formula, symmetry, system, functional, remark, result
Ga dangling-bond centre with two As and one O neighbours near the interface of Al2O3 and cation-terminated In0.5Ga0.5As(001), -, "0.5 Å into the In0.5Ga0.5As from interface 2, the lower cation-terminated (001) face of In0.5Ga0.5As against Al2O3, total charge 0, reaction: Ga-H + H2O → Ga-OH + H2", HISS, "one path at one site in one model; an end point may not be fully relaxed; more than one step, with one saddle converged; not checked against measurements", Ea (forward) 0.90 eV
gaseous CoH(CO)4, -, name: tetracarbonylhydridocobalt, binary-encounter-Bethe (BEB) theory on Hartree-Fock orbitals with an ωB97M-V threshold, not checked against measurements; its ionization threshold is unsure; Hartree-Fock's electronic state may differ from DFT's, total electron ionization cross section at 70 eV 12.7 Å²; total electron ionization cross section at 100 eV 13.4 Å²; total electron ionization cross section at 200 eV 12.0 Å²; total electron ionization cross section at 500 eV 7.90 Å²; total electron ionization cross section at 1000 eV 5.03 Å²
conversion of Mo(NH2)(OH)* and H* to Mo(NH2)* and H2O* on the mixed Mo–N termination of β-Mo2N(001), -, -, harmonic transition-state theory on optB88-vdW//rev-vdW-DF2, the same calculation in rev-vdW-DF2 missed its lab check on barriers; the program warned about an electronic state; a much lower path may exist, "log10(kf/s⁻¹) at 200 °C, per site at unit coverages -12.3; log10(kf/s⁻¹) at 300 °C, per site at unit coverages -7.8; log10(kf/s⁻¹) at 400 °C, per site at unit coverages -4.6"
[PbCl2(H2O)]⁰(aq), -, "trigonal-pyramidal geometry, singlet state", ωB97M-V/SMD//B3LYP-D4 with no outer waters, -, Pb charge in Knizia's intrinsic atomic orbital scheme 1.13 e; average net charge per Cl ligand from IAO population analysis -0.63 e; intrinsic atomic orbital (IAO) charge of the aqua ligand 0.13 e; partial charge on the most positive H atom from intrinsic atomic orbital analysis 0.430 e
"1,3-cyclohexadiene molecule adsorbed on the (110) surface of molybdenum", -, "chd: 1,3-cyclohexadiene", rev-vdW-DF2, this method missed its lab check, "adsorption energy, with more negative values meaning stronger binding -2.67 eV; ΔE_form (ref. CH4(g) and H2(g)) 3.88 eV"
surface reaction SiF3I* → SiF2I* + F* on the Si-terminated PtSi(011) surface (axes b < a < c), -, -, RPBE//rev-vdW-DF2, "further bonds break past the saddle; the reactant is unbound in this method, so this means little", activation energy from the adsorbed reactant 1.04 eV
non-crystalline In-Zn oxide of metal composition In:Zn = 1:1, -, "In atom (bonded to 6 O; 3.35 Å from the defect) at an O vacancy holding two H (charge 0; as two H on metals; the missing O was bonded to 2 In and 1 Zn; nearest metals Zn at 1.9 Å, In at 2.0 Å, In at 2.1 Å, In at 3.1 Å and In at 3.4 Å)", r2SCAN, "such values missed their lab check, which had only other elements; a learned potential made the glass; includes a lasting rearrangement of the glass", ¹¹⁵In quadrupole coupling C_Q (eQV_zz/h) -161 MHz; EFG asymmetry parameter η 0.88
KB6, #221, r2SCAN-optimized geometry, LAK + Boltzmann transport with a constant mean free path, not checked against measurements, "transverse ordinary magnetoresistance Δρ/ρ0 (three-axis mean, B × mean free path = 100 T·nm) 0.24 %; transverse ordinary magnetoresistance Δρ/ρ0 (three-axis mean, B × mean free path = 1000 T·nm) 13 %; ordinary (orbital) longitudinal magnetoresistance averaged over three axes at a field–mean-free-path product of 100 T nm 0.12 %; ordinary (orbital) longitudinal magnetoresistance averaged over three axes at a field–mean-free-path product of 1000 T nm 2.9 %"